A Sn-for-Al substitution (Sn(Al)) (8-fold site) in Pd5Al3 (#55) (substituted fraction x = 1/12) was studied in r²SCAN+SOC, where its density of states within about 0.4 eV of the Fermi level equals 0.337 states/eV per atom.